Calculated properties

Ni2CuSn in I4/mmm by PET-OMat-S (machine-learned potential) → minimum optical phonon frequency ω_min at the Γ point (imaginary modes negative) 143.1 cm-1
monoclinic CuAgGeSeTe₂ in P2₁ by DFT-PBEsol → isotropic aggregate VS 1.720 km s⁻¹, Debye temperature derived from elastic moduli 193.6 K
orthorhombic Rb₅H₄Cl in Immm by DFT-PBEsol → total (electronic + ionic) dielectric constant 9
Pb4Se2STe in Cmmm by hybrid DFT (HSE06) → E_f -0.5 eV atom⁻¹
tetragonal Cs₂CuAuBr₆ in I4/mmm by DFT-PBEsol (remark: doubtful) → total (electronic + ionic) dielectric constant 18
monoclinic ordered Ba₀.₅Sr₀.₅SnSe₂ in P2/m by DFT (r2SCAN) → CBM effective mass 0.24 m_e
tetragonal ZrAuAg₂ in I4̄m2 by PET-OMAD-S (machine-learned potential) → isotropic shear modulus μ (Hill approximation) 31.64 GPa, aggregate Young's modulus Y (VRH) 87.74 GPa, elastic constant C11 165.4 GPa, elastic constant C12 90.93 GPa, elastic constant C13 126.1 GPa, elastic constant C33 147.1 GPa
monoclinic ordered In₀.₆Ga₀.₂Al₀.₂P in Cm, under 2 GPa by DFT (LDA) → calculated minimum direct band gap 1.106 eV
orthorhombic Co₉Al₂Ga in Immm by PBEsol+DMFT → highest long-lived on-site d-electron moment in the paramagnetic (PM) phase 1.534 μB, instantaneous d-shell moment (maximum over sites) 1.840 μB, quasiparticle mass renormalisation 4.126
TaWNb2P4 in Fmm2, on the lattice of TaWMo2P4 by DFT (r2SCAN) → ρ(300 K) 17 micro-ohm cm
tetragonal Ir₃In₂Al in P4/mmm by PET-OMAD-S (machine-learned potential) → E_f -0.3 eV atom⁻¹
alpha-Ti in P63/mmc, +3% shear strain between [11-20] and [1-100] by MEAM (force field) → minimum optical phonon frequency ω_min at the Γ point (imaginary modes negative) 171.4 cm-1
monoclinic BeZn₅SSe₅ in Pm, under 0.5 GPa by DFT-PBEsol (remark: without LO-TO splitting) → highest-frequency Γ mode without LO–TO splitting 484 cm-1
NaCdIrH6 in F-43m, at 7.5 GPa by DFT (LDA) → mean atomic volume 8 Å³/atom
rhombohedral NaNCO in R3m by DFT-PBEsol (remark: without LO-TO splitting) → highest-frequency Γ mode without LO–TO splitting 2268 cm-1
rhombohedral K₃CuC₄N₄ in R3c by DFT (r2SCAN) → calculated VBM–CBM gap 4.4 eV
rhombohedral Ga₂Al₅P₄Bi₃ in R3m by DFT (LDA) (remark: doubtful: it includes the strain energy of another functional's geometry) → E_f -0.2 eV atom⁻¹
monoclinic CaTlInCl₄ in Cm by PET-OMAD-S (machine-learned potential) → E_f -1.5 eV atom⁻¹
rhombohedral Ti₂SiC in R3m by DFT (LDA) (remark: doubtful: it includes the strain energy of another functional's geometry) → E_f -0.8 eV atom⁻¹
orthorhombic InGa₂N₃ in Imm2, under 2.5 GPa by PET-OMAD-S (machine-learned potential) → mean atomic volume 12 Å³/atom
orthorhombic Y₂Au₂Zn in Cmmm by DFT (r2SCAN) → E_f -0.7 eV atom⁻¹
BaPbF2Br2 in P4mm by MS1 → CBM effective mass 0.44 m_e
tetragonal Y₃PtZn₂ in P4/mmm by DFT (r2SCAN) → mean atomic volume 22 Å³/atom
YbWF6 in Fm-3m by DFT (r2SCAN) (remark: without LO-TO splitting) → highest-frequency Γ mode without LO–TO splitting 599 cm-1
Cs2Na2OAt2 in I4/mmm by SG4 (remark: doubtful) → mean clamped-ion dielectric constant 3.736, mean long-wavelength refractive index 1.933
rhombohedral Li₂NaInCl₆ in R3, biaxially strained by -0.8% in the (101̄0) plane by GW (G0W0 from HSE06) → calculated minimum direct band gap 6.857 eV
tetragonal CaScTaCu₂ in I4̄m2 by hybrid DFT (HSE06) (remark: doubtful: it relaxed to a cell whose proportions differ from the given one's by over 8%) → E_f 0.3 eV atom⁻¹
In2GaTeSe2 in P3m1, +1.6% uniaxial strain along [11-20] by HSE06+D3(BJ) → calculated VBM–CBM gap 0.7 eV
tetragonal Co₄Ga₃Ge in P4/mmm, -0.5% uniaxial deformation along [110] by DFT (r2SCAN) (remark: without LO-TO splitting) → highest-frequency Γ mode without LO–TO splitting 253 cm-1
InGeI2Br in Cm by WC → calculated VBM–CBM gap 1.5 eV
tetragonal Rb₂ZnGeS₄ in I4̄2m, lattice fixed to that of Rb₂ZnGeSe₄ by hybrid DFT (HSE06) → calculated VBM–CBM gap 3.5 eV
orthorhombic Ca₂EuLa₃Zn₃In₃ in Imm2 by DFT (r2SCAN) → net magnetic moment μ 0.6 Bohr magnetons per atom